Calculated properties

## (110) ZnVP2O7 surface (P21/c), terminated by O over O and ZnVO5, from the bulk band edges
r2SCAN+U results
ionization energy: 4.62 eV

## (121) olivine-type Mg2SiS4 surface (Pnma), terminated by S over 2 S, from the bulk band edges
HSE results
ionization energy: 7.26 eV

## calcium chloride CaCl2 (P42/mnm), (110) surface, terminated by Cl over Ca2Cl2, from the bulk band edges
HSE results
ionization energy: 8.86 eV

## (01-18) 3R-CuAlO2 surface, terminated by O over CuAl, from the bulk band edges
HSE results
ionization energy: 5.61 eV

## Pr2SiO4(CN2) (P-1), (001) surface, ending in ON over Pr, from the bulk band edges
r²SCAN results
remark: 4f levels left out
ionization energy: 5.54 eV

## (110) ordered GaAs0.75P0.25 surface (P-43m), terminated by Ga2As2 over Ga2AsP, from the bulk band edges
r²SCAN results
ionization energy: 5.20 eV

## (001) BeSiAsP surface (Cc), terminated by a half-occupied layer of AsP over BeSi, from the bulk band edges
r²SCAN results
ionization energy: 5.75 eV

## Sr3EuRhO6 (R-3c), (11-20) surface, ending in 2 Sr over 2 O, from the bulk band edges
r²SCAN results
ionization energy: 2.93 eV